We ran LDA on BiSb [P2/m] and found that its mean atomic volume is 32 Å3/atom.
When WVS2Te2 [P3m1] (ε_biax = +4.5% in the (0001) plane, all other strains zero) is calculated with PBE+D3(BJ), the D(EF) is 0.426 states/eV per atom, the spin polarisation near the Fermi level is -70.59 %, the highest spin moment of any atom is 0.683 μ_B, the energy difference ΔE with respect to the unstrained lattice is 46.95 meV per atom and the average in-plane stress (tensile positive) is 7.750 GPa.
When ordered In0.2Ga0.8N [R3m] is calculated with PET-OMat-S (machine-learned potential), the softest optical mode frequency at q = 0 (negative if unstable) is 70.11 cm^-1.
We ran PBEsol on MgTe [P63mc] (ε_[11-20] = +2%, uniaxial) and found that its energy difference ΔE with respect to the unstrained lattice is 1.296 meV per atom and its uniaxial tensile stress (negative in compression) is 0.619 GPa.
We ran r2SCAN on Al4C2Ge [R3m] and found that its calculated band gap Eg is 0.0 eV.
We ran PBEsol on monoclinic InGaO3 [C2/m] (ε_biax = +1.6% in the (001) plane, all other strains zero) and found that its energy difference ΔE with respect to the unstrained lattice is 5.952 meV per atom and its average in-plane stress (tensile positive) is 5.060 GPa.
We ran PBEsol on LaNi2 [P6/mmm] (on the lattice of LaAg2) and found that its mean NN distance is 2.932 Å and its average of the 3 shortest interatomic distances from the Ni site is 2.757 Å.
When HfSiO4 [F-43m] is calculated with GW (G₀W₀@PBE), the calculated direct band gap is 6.928 eV.